Calculated properties

According to r²SCAN+rVV10, orthorhombic Sc₂ZrN₃ in Immm has a formation energy per atom of -2.26 eV atom⁻¹.

According to BEEF-vdW, D019 MoIr₃ has a formation energy per atom of -0.33 eV atom⁻¹.

At the SevenNet-0 (machine-learned potential) level, Co2PtNi2 in C2/m shows a formation energy per atom of -0.03 eV atom⁻¹.

According to PET-OMAD-S (machine-learned potential), tetragonal Ti₂CuAl₅ in P4/mmm has a formation energy per atom of -0.28 eV atom⁻¹.

According to LDA, WPd6Zn in P4/mmm (remark: doubtful: it includes the strain energy of another functional's geometry) has a formation energy per atom of -0.25 eV atom⁻¹.

At the MACE-MPA-0 (machine-learned potential) level, orthorhombic TeO₃ in Pnna shows a formation energy per atom of -1.01 eV atom⁻¹. Measurements on TeO3 (R-3c) find a formation enthalpy of -348 kJ/mol (298 K).

According to rev-vdW-DF2, tetragonal Sc₂Zr₂Cd in I4/mmm has a formation energy per atom of -0.14 eV atom⁻¹.

At the PET-OMat-S (machine-learned potential) level, orthorhombic Zr₂AuCu in Pmm2 shows a formation energy per atom of -0.31 eV atom⁻¹.

At the BLYP level, KAgTiF6 in P312 shows a formation energy per atom of -3.06 eV atom⁻¹.

According to OFR2, Sn2Si7C in R3m (remark: doubtful: it includes the strain energy of another functional's geometry) has a formation energy per atom of 0.22 eV atom⁻¹.

According to PBEsol, W4Si3Ge in C2/m (remark: doubtful: it relaxed to a cell whose proportions differ from the given one's by over 8%) has a formation energy per atom of 0.04 eV atom⁻¹.

According to PBEsol, TiNbC2 in R3m has a formation energy per atom of -0.58 eV atom⁻¹.

According to LDA, RbNaLiSb in R3m (remark: doubtful: it includes the strain energy of another functional's geometry) has a formation energy per atom of -0.47 eV atom⁻¹.

At the r2SCAN level, orthorhombic NbVAl in Imma shows a formation energy per atom of -0.25 eV atom⁻¹.

At the r²SCAN+D4 level, Ga2NP in Pmn21 shows a formation energy per atom of -0.38 eV atom⁻¹.

At the PET-OMat-S+D3(BJ) (machine-learned potential) level, triclinic In₄BiSb₃S₄ in P1 shows a formation energy per atom of -0.35 eV atom⁻¹.

According to r2SCAN, cubic Sr₄Au₄Bi₃Sb in P4̄3m has a formation energy per atom of -0.82 eV atom⁻¹.

According to PBEsol, tetragonal Cu₂As in P4/nmm has a formation energy per atom of 0.01 eV atom⁻¹.

According to PBEsol, trigonal Be₆Te₅O in P31m has a formation energy per atom of -0.58 eV atom⁻¹.

According to LDA, hexagonal BaCdSn in P6₃/mmc (remark: doubtful: it includes the strain energy of another functional's geometry) has a formation energy per atom of -0.56 eV atom⁻¹.

According to PET-OMAD-S+D3(BJ) (machine-learned potential), CdZn4SSe4 in I-4m2 has a formation energy per atom of -0.62 eV atom⁻¹.

At the r2SCAN level, orthorhombic Ti₂NbSn in Cmcm shows a formation energy per atom of -0.37 eV atom⁻¹.

At the OFR2 level, rhombohedral BaSc₂HfO₆ in R3 shows a formation energy per atom of -3.49 eV atom⁻¹.

At the PET-MAD-S 1.6 (machine-learned potential) level, monoclinic InGa₃As₂SbP in Pm shows a formation energy per atom of -0.33 eV atom⁻¹.

At the PET-OMat-S (machine-learned potential) level, hexagonal Ti₄AgSiN₂ in P6̄m2 shows a formation energy per atom of -1.10 eV atom⁻¹.

At the r2SCAN level, rhombohedral Mg₄Se₇O in R3 shows a formation energy per atom of -1.06 eV atom⁻¹.

According to r2SCAN, cubic LaCaAuAg in F4̄3m has a formation energy per atom of -0.59 eV atom⁻¹.

According to SOGGA, Sc2PtAg in P4/mmm has a formation energy per atom of -0.74 eV atom⁻¹.

At the HSE06 level, orthorhombic LaGdLu₂Co₄Si₄ in Imm2 (remark: doubtful: it relaxed to a cell whose proportions differ from the given one's by over 8%) shows a formation energy per atom of -0.60 eV atom⁻¹.

According to SevenNet-0 (machine-learned potential), tetragonal Sr₂BiCl₂ in I4/mmm has a formation energy per atom of -1.76 eV atom⁻¹.

According to LDA, NiZnAl4 in I41/amd has a formation energy per atom of -0.28 eV atom⁻¹.

At the PBEsol level, ScIn2Ga2N5 in Imm2 shows a formation energy per atom of -0.52 eV atom⁻¹.